Computed values

At the GLLB-SC level, MgCd₄Zn₃S₈ (P3m1, No. 156) shows an electron band mass of 0.21 m₀.

According to r2SCAN meta-GGA, Al₂Se₃ (Pna2₁, No. 33) (remark: doubtful) has an electron band mass of 0.17 m₀.

According to rev-vdW-DF2, GeSn2Zn3O6 (P4mm) has an electron band mass of 0.74 m₀.

At the r2SCAN meta-GGA level, KBaAs (P-62m, No. 189) (lattice fixed to that of KBaSb) shows an electron band mass of 0.16 m₀.

At the r2SCAN meta-GGA level, Mg₃Hg₂Zn₃S₈ (P3m1, No. 156) shows an electron band mass of 0.20 m₀.

At the GLLB-SC level, PbTiO₃ (Amm2, No. 38) shows an electron band mass of 1.04 m₀.

At the r2SCAN+D3(BJ) level, InAl₅P₂As₄ (P3m1, No. 156) (under biaxial strain of -1.5% in the (0001) plane, other dimensions fixed) shows an electron band mass of 0.33 m₀.

According to DFT (PBEsol), La2Sn2O7 (Fd-3m) (-1% uniaxial strain along [001]) has an electron band mass of 0.35 m₀.

According to HSE06 hybrid DFT, Na₂CN₂ (C2/m, No. 12) has an electron band mass of 0.65 m₀.

At the r2SCAN meta-GGA level, SrSiCl6 (Fm-3m) (on the lattice of BaSiCl6) shows an electron band mass of 0.51 m₀.

According to HSE06 hybrid DFT, Na2ThSb2 (P-3m1) has an electron band mass of 0.55 m₀.

According to DFT (PBEsol), Li₂TeF₆ (P-31m, No. 162) (P-31m ordering, 33% unlike pairs) has an electron band mass of 2.61 m₀.